## Ag2GeS3 (space group Cc)
r2SCAN with spin–orbit coupling results
spin-orbit-induced spin splitting in the valence band: 2 meV
valence-band spin-splitting coefficient α: 0.08 eV Å
spin-orbit-induced spin splitting in the conduction band: 0.00 meV
spin-splitting coefficient α_CB: 0.08 eV Å